First-principles data

Compound & System & Functional & Remark & Result \\
\hline
bare CoSi2(111), ending in a Si-Co-Si trilayer & C atom (in C8H24N4Ta; bonded to 3 H and N; one of 8 alike) of reacted Ta(NMe2)5 (split into C8H24N4Ta (on Co and Si) and C2H6N (on Si)), coverage 0.91 per nm² & r2SCAN on r2SCAN+rVV10 geometries & other products may be lower & C Bader charge (ground state) 0.30 e; net Bader charge of the core-ionized carbon atom, core-hole charge included -0.82 e; Bader electron gain ΔN of the adsorbate in response to core ionization (overestimates the transferred charge) 0.54; full span of initial-state C 1s XPS shifts within the set of like atoms (highest − lowest) 0.50 eV \\
pair of neutral Ca and V atoms in vacuum & ΔE = E$_{pair}$ − ΣE_atom, lowest electronic state identified & scalar-relativistic CCSD(T) & not checked against measurements & interaction potential at an internuclear distance of 1.4 Å 14.69 eV; interaction potential at an internuclear distance of 1.5 Å 9.832 eV; interaction potential at an internuclear distance of 2.4 Å 0.408 eV \\
wurtzite AlN co-doped with Mg (8.33% of cation sites) and Si (8.33% of cation sites) & (0001) film, biaxial strain ε = -3%, one quasi-random cation arrangement in an Al$_{40}$Mg$_{4}$Si$_{4}$N$_{48}$ cell & LDA & not checked against measurements & a-axis lattice constant 3.001 angstrom; lattice constant c 5.041 angstrom \\
the reaction C2H2* → CHC* + H* on Ru(10-15) & - & harmonic transition-state theory on optB88-vdW//rev-vdW-DF2 & the same calculation in rev-vdW-DF2 missed its lab check on barriers & log10 k$_{fwd}$ (s⁻¹) at 200 °C 12.3; log10 k$_{fwd}$ (s⁻¹) at 300 °C 12.5; log10 k$_{fwd}$ (s⁻¹) at 400 °C 12.6; log10 of the reverse reaction rate per site in s⁻¹ at unit coverages and 300 °C 6.9; log10 of the reaction probability per gas-surface collision at 300 °C 0.0 \\